First-principles data

HSE06 hybrid DFT predicts that a Ti substitutional on In (TiIn) in Li2InAlSe4 in #121 (1 in 4) has a theoretical gap between filled and empty levels of 2.139 eV, a net spin moment of the cell of 1 μB and a largest spin moment on one atom of 0.892 μB.
MACE-MPA-0+D3(BJ) (machine-learned potential) predicts that SiAsS in #2 has a shear modulus (Hill average) of 10.60 GPa, a Young's modulus (Hill average) of 26.83 GPa and a Poisson's ratio (Hill average) of 0.266.
r2SCAN meta-GGA predicts that a neutral Sc vacancy in Sc2FePt in Fm-3m (32-atom cell) has a mean outward shift of the defect site's first shell of neighbours of 0.030 Å and a largest shift of a host atom of 0.102 Å.
PBEsol+DMFT predicts that YNb2B6(10-10) in #191 (4.7 Å film) has a largest lasting moment of a d shell in the paramagnet of 0.116 μB, a largest instantaneous moment of a d shell of 1.702 μB and a mass enhancement of the quasiparticles of 1.076.
DFT (PBEsol) gives BaReF6(11-20) in #166 (3.7 Å film) a theoretical band gap of 1.5 eV.
optB88-vdW predicts that an As substitutional on S (As(S)) (site 3 of 4) in W2MoVS8 in #44 (1 in 16) has a density of states within about 0.4 eV of the Fermi level of 0.464 states/eV per atom.
vdW-DF2 gives the (100) surface of La2PdO2 in I4/mmm (3.9 Å film) an electron affinity of 2.9 eV.
HSE06 hybrid DFT predicts that HfNbIn(110) in #107 (12.5 Å film) has a theoretical band gap of 0.0 eV.